DFT results

According to r2SCAN, the (010) facet of ordered Cd0.75Zn0.25O in Pmn21, No. 31 (O termination above CdZnO) has a filled surface-state position with respect to the VB maximum of 0.27 eV and a half the trace of the surface stress tensor (tensile positive) of -1.2 N/m. At the RPA+ on r2SCAN's orbitals level, Ti interstitial migration in hexagonal boron nitride (q=+2, unpaired electrons: 2) (remark: this method missed its lab check) shows a migration barrier in the (0 0 1) plane of 0.85 eV. At the HSE06 level, a N-on-O substitution in Nb2Li8O9 in P-1, No. 2 (site 2i at 0.1 0.38 0.66) (remark: further charges may be stable) shows a (3+/2+) CTL above the VBM of 1.12 eV, a (3+/2+) CTL below the CBM of 3.81 eV, a (2+/−) CTL above the VBM of 1.98 eV and a (2+/−) CTL below the CBM of 2.96 eV. According to r2SCAN, the (111) facet of fluorite-type gadolinium dihydride (H termination above Gd) has a perpendicular relaxation of the outermost hydrogen atoms away from the slab's central plane of 0.06 Å. At the r2SCAN level, the (001) surface of Sr4(CN2)N2 in Pnma (ending in Sr over Sr and N) shows an E_CBM − E_SS (lowest unoccupied surface state) of 1.37 eV and a half the trace of the surface stress tensor (tensile positive) of 0.7 N/m. At the HSE06 level, the (11-20) surface of Ca3WO6 in R-3 (ending in half a plane of O over 2 Ca, 2 O and Ca, from the bulk band edges) shows an EA of 0.94 eV. At the r2SCAN level, the (010) facet of Ta2ZrC in Cmmm, No. 65 (Ta termination above ZrC) shows a half the trace of the surface stress tensor (tensile positive) of 1.7 N/m. According to r2SCAN, the (010) facet of FeAg3F8 in P1, No. 1 (F termination above F and Fe, from the bulk band edges) has an EA of 7.11 eV. According to r2SCAN, the (10-10) facet of Zr4InN3 in P63/mmc, No. 194 (In (out of InZr2N2) termination above 2 Zr (out of Zr4N2), 2 N (out of InZr2N2), InZr2 (out of InZr2N2), Zr2N2 (out of Zr4N2), Zr2N2 (out of InZr2N2) and InZr2N2) has a work function of 3.11 eV. According to r2SCAN+rVV10 on a learned potential's paths, Te interstitial migration in cadmium telluride (CdTe) (path: the easiest that leads in all three directions) has a 3D migration barrier of 0.29 eV. According to r2SCAN+U, the (01-12) facet of 9R-barium manganite (a half layer of O termination above Ba) has a filled surface-state position with respect to the VB maximum of 0.32 eV, an E_CBM − E_SS (lowest unoccupied surface state) of 0.30 eV and a half the trace of the surface stress tensor (tensile positive) of 0.6 N/m. According to r2SCAN+rVV10 with HSE06 band edges, a missing In atom in InTm2Na3Se6 in C2/m, No. 12 (in the growth that favours it most) (remark: further charges may be stable) has a defect formation energy ΔH_D,q (q = +3, E_F = E_V) of 1.00 eV, a defect formation energy ΔH_D,q (q = +2, E_F = E_V) of 1.19 eV, a defect formation energy ΔH_D,q (q = +1, E_F = E_V) of 1.43 eV, a defect formation energy ΔH_D,q (q = -1, E_F = E_V) of 3.34 eV, a defect formation energy ΔH_D,q (q = -2, E_F = E_V) of 3.89 eV and a defect formation energy ΔH_D,q (q = -3, E_F = E_V) of 5.12 eV. At the HSE06 level, a Nb antisite on the Mg site in Nb2Mg4O9 in P-3c1, No. 165 (site 4d at 1/3 2/3 0.31) shows a (0/−) CTL above the VBM of 4.43 eV, a (0/−) CTL below the CBM of 0.85 eV, a (−/2−) CTL above the VBM of 5.07 eV and a (−/2−) CTL below the CBM of 0.21 eV. At the r2SCAN with HSE06 band edges level, a C-on-P substitution in ZnBaPF in P4/nmm, No. 129 (remark: further charges may be stable) shows a (0/−) CTL above the VBM of 0.65 eV and a (0/−) CTL below the CBM of 0.58 eV. At the r2SCAN+U level, the (21-34) facet of Nb3TiO6 in R-3, No. 148 (Nb3TiO6 termination above Nb3TiO6) shows a half the trace of the surface stress tensor (tensile positive) of 1.3 N/m. According to r2SCAN, the (101) facet of Rh2ScGe in I4/mmm, No. 139 (Sc termination above Rh and, on the other side, Rh termination above Ge) has a surface energy γ̄ (mean of top and bottom surfaces) of 1.84 J/m^2 and an average isotropic surface stress (positive = tensile) of 3.3 N/m. According to r2SCAN, RuFe3Sr4O12 in P4/mmm, No. 123 has a cell volume per atom of 11.6 Å³ per atom. According to DD-RSH-CAM, a Cu-on-Ti substitution in rutile titanium dioxide (remark: further charges may be stable) has a photoluminescence linewidth at 300 K for recombination of a conduction-band electron with the defect in charge state -1 of 0.71 eV. At the HSE06 level, Na interstitial migration in silicon (Si) (q=+1) shows a 3D migration energy barrier E_m of 1.18 eV. According to HSE06, the H interstitial in SrP2 in P21/c, No. 14 has a (+/−) CTL above the VBM of 0.91 eV and a (+/−) CTL below the CBM of 0.54 eV. According to r2SCAN+rVV10 with HSE06 band edges, a missing Ag atom in AgBaTeF in P4/nmm, No. 129 (in the growth that favours it most) has a defect formation energy ΔH_D,q (q = 0, E_F = E_V) of 0.69 eV and a defect formation energy ΔH_D,q (q = -1, E_F = E_V) of 0.77 eV. According to r2SCAN+rVV10 with HSE06 band edges, a missing C atom in C16H6O8Pb2 in C2/m, No. 12 (site 4i at 0.2 0 0.66, in equilibrium with the phases into which the crystal would decompose) (remark: further charges may be stable) has a formation energy (E_F = E_g/2) of 1.81 eV. According to r2SCAN, the (010) facet of Co3La2 in Cmce, No. 64 (La termination above Co) has a perpendicular relaxation of the outermost lanthanum atoms away from the slab's central plane of 0.04 Å. At the r2SCAN with HSE06 band edges level, a Mn-on-Zr substitution in TiZrCa2Si2O10 in P-1, No. 2 (remark: further charges may be stable) shows a zero-phonon energy for hole capture at a centre of charge -1 of 2.88 eV, an E_rel (h⁺ capture at q = -1) of 1.14 eV, an average vibrational quantum for hole capture by a center of charge -1 of 76 meV, a HR factor S, lower limit (h⁺ capture, charge state -1) of 15.1, a classical NMP hole-capture barrier (initial charge state -1) of 0.66 eV and an emission peak energy for radiative hole capture in charge state -1 of 1.74 eV. At the HSE06 level, the (10-1) surface of In4(P2S6)3 in P21/c (ending in S (out of In2P2S6) over PS3 (out of InP2S6), InPS3 (out of InP2S6), In2P2S5 (out of In2P2S6) and InP2S6, from the bulk band edges) shows an E_vac − E_VBM of 7.04 eV. At the r2SCAN level, the (01-1) surface of GaV2O5 in P-1 (ending in Ga over half a plane of O, O and V) shows a calculated surface bandgap E_g of 0.00 eV. According to r2SCAN, layered perovskite Sr2MoO4 in I4/mmm has an E_f of -2.75 eV/atom. At the r2SCAN level, the (10-12) facet of IrScCaO6 in P-31c, No. 163 (O termination above O, O and O) shows a local moment on the iridium atoms nearest the surface of 0.55 Bohr magnetons. According to HSE06, a Br-on-Se substitution in HfCu2Se3 in C2/m, No. 12 (site 4i at 0.42 0 0.65) has a (+/0) CTL above the VBM of 1.21 eV and a (+/0) CTL below the CBM of 0.06 eV. Experiment gives Cs2SnI6 (Fm-3m) an ionisation energy of 5.92 eV (approximate value, X-ray photoelectron spectroscopy). According to r2SCAN+rVV10, the (331) facet of vacancy-ordered double perovskite cesium tin(IV) iodide (2 I (out of CsI3) termination above CsI (out of CsI3) and Sn, from the bulk band edges) has an E_vac − E_VBM of 6.14 eV. At the r2SCAN level, the (10-11) facet of Fe3V2Ge2 in R3m, No. 160 (a half layer of Ge termination above Fe, V, Fe, Ge and Fe, from the bulk band edges) shows an E_vac − E_VBM of 4.64 eV. According to r2SCAN, the (110) facet of Au4CeSi2 in Cmmm, No. 65 (a half layer of Ce termination above Au) has a surface formation energy of 1.15 J/m^2.